At the r²SCAN+rVV10 level, the (110) surface of MgZnSb4 [P21/c] shows a surface energy per unit area of 0.4 J m⁻². At the r²SCAN level, LiInSi2N4 [I-4] shows a bulk modulus K of 175 GPa. According to rev-vdW-DF2, ZnAs2Cl2 [R-3m] has a magnetization M of 0.0 μB/atom. According to r²SCAN with independent particles and HSE06's gap, at 589 nm, Ga2Se5 [I4/m] has a Δn at 589 nm (for hν < direct Eg) of 1.333 and a real part of the refractive index at 589 nm (provided the direct gap exceeds the photon energy) of 3.95. According to G₀W₀@r²SCAN, L12 MgAg3 [Pm-3m] has a hot-electron lifetime at 2 eV (G0W0) of 10.8 fs, an electron λ_inel (2 eV, G₀W₀) of 14.2 nm, an electron λ_inel (5 eV, G₀W₀) of 4.1 nm, a quasihole lifetime at 2 eV from one-shot GW of 9.1 fs and an inelastic mean free path (IMFP) of 2 eV holes from G₀W₀ of 9.7 nm. At the r²SCAN level, RhIr2Sn3 [Pmc21] shows a magnetization M of 0.0 μB/atom. According to r²SCAN, the (112) surface of Ta4PtP [P4/mcc] has an electron work function of 4.4 eV. At the HSEsol, of the electrons alone, at long wavelengths level, RbMg3AuTe4 [R-3m] shows a birefringence Δn of 0.263 and a refractive index n of 2.245. At the r²SCAN level, the (121) surface of LiFe2Ru6Al3 [Immm] shows an electron work function of 4.2 eV. According to r²SCAN+U, FeGa2(PO4)3 [Cmcm] has a modulus of elasticity in shear of 79 GPa and a Young's modulus E of 195 GPa. At the HSE level, Sr3La2O6 [C2/m] shows a calculated minimum direct band gap of 5.28 eV, a calculated E_gap with SO coupling of 5.22 eV, a ρ of 5.15 g cm⁻³ and an energy above the convex hull of competing phases of 107 meV atom⁻¹. According to G0W0 with the Wannier-Mott model (from r²SCAN), antifluorite Be2C (remark: estimated for the indirect exciton, with the direct one at 5.52 eV, and with the binding by the Wannier-Mott model) has a calculated G0W0+BSE optical gap of 2.17 eV. According to HSE, Li2MgSi4Se2S2 [P-3m1] has a calculated band gap Eg of 1.5 eV. According to HSE, NaLiCa4Sb2O2 [P2/m] has a minimum vertical separation between the two lowest conduction bands near the CBM (HSE06, up to 5 eV) of 0.38 eV and a heavier-carrier mean m* from HSE06 of 0.34 m_0. At the HSE06+D3 level, BeAl2SiS6 [Cmc21] shows a calculated band gap Eg of 2.6 eV. According to AMSET without the carriers' screening of phonons (r²SCAN's bands fitted to HSE06's, with spin-orbit coupling), Bi6TeO12 [P-1] has a polar optical phonon (POP) fraction of intrinsic electron scattering at 900 K of 97 %, an AMSET n-type PF_best/PF_worst at 900 K and the optimal doping for the best axis of 5.0, a maximum n-type power factor along the best axis at 900 K (AMSET) of 4.8 μW/(cm K²), an electrical conductivity at an electron concentration of 10¹⁹ cm⁻³ and 900 K (AMSET) of 3 S/cm and a μn from AMSET at 900 K and 10¹⁹ electrons/cm³ of 2 cm²/(V s). At the r²SCAN+rVV10 level, Na2Ca2N [R-3m] shows a modulus of elasticity in shear of 10 GPa and a Young's modulus E of 25 GPa. According to PBE0, Ca2ZrTiSi2O10 [P-1] has a mean atomic volume of 12 Å³/atom. According to r²SCANh, GaWN3 [Cc] has an E_f of -0.3 eV per atom. According to r²SCAN, the (101) surface of CeV4O12 [Pbcn] has an ionization energy of 8.6 eV. At the r²SCAN level, ZnSi2Se [R3m] shows a modulus of elasticity in shear of 48 GPa and a Young's modulus E of 118 GPa. According to r²SCAN, KZnBiSb [I4/mmm] has a mean atomic volume of 32 Å³/atom. According to r²SCAN, Cd2PI [P212121] has a modulus of elasticity in shear of 8 GPa and a Young's modulus E of 21 GPa. According to r²SCAN, CuHgZnInTe4 [I-4] has a ρ of 6.39 g cm⁻³, an energy above the convex hull of competing phases of 2 meV atom⁻¹ and a cohesive energy Ec of 2.54 eV per atom. According to r²SCAN, the (0001) surface of Ir2Pt6BeSi3 [R3m] has a surface energy per unit area of 1.9 J m⁻². At the r²SCAN level, the (210) surface of LiScIrSb [F-43m] shows a surface energy per unit area of 1.3 J m⁻². At the r²SCAN level, Bi6Mo2TeO18 [Pc] shows a mean atomic volume of 14 Å³/atom. According to r²SCAN+rVV10, SbO2 [R32] has a magnetization M of 0.0 μB/atom. According to Boltzmann equation in r²SCAN, CsSnBi [Imm2] has a Wigner coherence term as a fraction of the total lattice thermal conductivity at room temperature (r2SCAN, Boltzmann transport) of 12.00 %, a κph anisotropy ratio (max/min, 300 K, r2SCAN-BTE) of 1.04, a lowest principal lattice thermal conductivity at room temperature from the phonon Boltzmann equation with r2SCAN force constants of 0.24 W/m·K, a r2SCAN Boltzmann-equation mean phonon linewidth relative to frequency at room temperature of 5.40 % and a κl,avg at room temperature (r²SCAN) of 0.25 W/m·K. According to r²SCAN, for the best-conducting or the mean polarisation, B2 TaMo (wavelength: 633, thickness: 10) (remark: above a zero of ε1 at 2.14 eV that is too damped to count) has a lowest plasmon energy for the most conductive or the average polarisation of 11.46 eV. At the r²SCAN level, MgTi5N6 [C2/m] shows a phonon-limited resistivity at room temperature along the most conductive direction (r2SCAN) of 19.12 μΩ·cm, a r2SCAN electrical resistivity anisotropy ratio (max/min) of 1.92, an electrical resistivity due to phonon scattering at 77 K, calculated with Ziman's formula and the r2SCAN functional of 1.68 μΩ·cm, a relative temperature coefficient of the electron-phonon resistivity, d(ln ρ)/dT, at room temperature of 0.457 % per K, a Drude momentum relaxation time at room temperature calculated with r²SCAN of 7.1 fs and an intraband plasma energy at the r2SCAN level of 5.18 eV. According to r²SCAN, SrCa6Pd3O12 [P1] has a bulk modulus K of 115 GPa.